HSE06@PBE gives the (11$\bar{2}$0) face of BaIPSr (R3m, no. 160) (t$_{film}$ = 4.6 Å) a calculated smallest direct gap of 1.981 eV.